crystal, space group, case, theory, remark, surface energy [J/m²]
TiV3, P4/nmm, "(100) surface, 7.5 Å film", DFT (LDA), doubtful: it includes the strain energy of another functional's geometry, 2.5